| crystal | symmetry | case | method | remark | result |
|---|---|---|---|---|---|
| CaPdAgGa | R3m | - | r2SCAN | - | DOS near E_F (about ±0.2 eV) 0.465 states/eV per atom; average band velocity magnitude at E_F 7.433 10⁵ m/s; free-carrier plasma energy averaged over all directions 6.395 eV; bare in-plane plasma frequency ω_p,ab 7.262 eV; Drude plasma frequency for light polarized along c 4.151 eV; direction-averaged ρλ 10.49 10⁻¹⁶ Ω m² |
| Ni3In | P6_3/mmc | +3% biaxial strain in the (11-20) plane | N12 | - | DOS near E_F (about ±0.2 eV) 1.328 states/eV per atom; spin polarization P close to the Fermi level -20.87 %; highest spin moment of any atom 0.106 Bohr magnetons; strain energy 15.63 meV per atom; average in-plane stress (σ_xx + σ_yy)/2 (tensile > 0) 6.821 GPa |
| Ca2PdRh | Fm-3m | - | r2SCAN | - | DOS near E_F (about ±0.2 eV) 0.359 states/eV per atom; free-carrier plasma energy averaged over all directions 5.516 eV; direction-averaged ρλ 13.53 10⁻¹⁶ Ω m² |
| TiMoS3Se | P3m1 | +2.25% uniaxial strain along [11-20], other dimensions held | BEEF-vdW | - | DOS near E_F (about ±0.2 eV) 0.405 states/eV per atom; strain energy 4.415 meV per atom; applied uniaxial stress (σ > 0 for tension) 3.165 GPa |
| RuCoAl | Cmcm | +1.6% biaxial strain in the (001) plane | PBEsol | - | DOS near E_F (about ±0.2 eV) 0.904 states/eV per atom; spin polarization P close to the Fermi level -19.18 %; highest spin moment of any atom 1.613 Bohr magnetons; strain energy 7.734 meV per atom; average in-plane stress (σ_xx + σ_yy)/2 (tensile > 0) 5.966 GPa |
| Sr2RhAg | P4/mmm | - | PBEsol | doubtful | DOS near E_F (about ±0.2 eV) 0.275 states/eV per atom |
| BaSrCo2Ga2Sn4 | Amm2 | on the lattice of BaSrPt2Ga2Sn4 | r²SCAN+rVV10 | - | DOS near E_F (about ±0.2 eV) 0.635 states/eV per atom |
| AlB2-type TaB2 | P6/mmm | - | PBEsol | - | DOS near E_F (about ±0.2 eV) 0.335 states/eV per atom; average band velocity magnitude at E_F 8.822 10⁵ m/s |
| ZrNb2Si2C5 | P3m1 | - | LDA (VWN) | - | DOS near E_F (about ±0.2 eV) 0.344 states/eV per atom |
| Hf2SnN | P63/mmc | on the lattice of Ti2SnN | PBEsol | - | DOS near E_F (about ±0.2 eV) 0.339 states/eV per atom |
| AlCo2Ni | P4/mmm | - | r²SCAN+rVV10 | - | DOS near E_F (about ±0.2 eV) 0.651 states/eV per atom; average band velocity magnitude at E_F 2.566 10⁵ m/s; spin polarization P close to the Fermi level -63.34 %; highest spin moment of any atom 1.675 Bohr magnetons |
| FeIr4 | R-3m | - | LDA | - | DOS near E_F (about ±0.2 eV) 1.103 states/eV per atom; spin polarization P close to the Fermi level 5.68 %; highest spin moment of any atom 1.864 Bohr magnetons |
| NiAs-type AlAs | P63/mmc | -2.4% biaxial strain in the (0001) plane | HSE06 | - | DOS near E_F (about ±0.2 eV) 0.168 states/eV per atom; average band velocity magnitude at E_F 6.652 10⁵ m/s; average in-plane stress (σ_xx + σ_yy)/2 (tensile > 0) -4.684 GPa |
| RbCO3 | R-3c | -3.6% biaxial strain in the (11-20) plane | LDA | doubtful: the average over energy may be far from the value at the Fermi level itself, and can even change the other way | DOS near E_F (about ±0.2 eV) 1.095 states/eV per atom |
| GaAl3N3As | Pm | - | LDA | - | DOS near E_F (about ±0.2 eV) 0.072 states/eV per atom |
| Ta2AsP | Imm2 | - | r2SCAN | - | DOS near E_F (about ±0.2 eV) 0.121 states/eV per atom; free-carrier plasma energy averaged over all directions 1.570 eV; direction-averaged ρλ 107.1 10⁻¹⁶ Ω m² |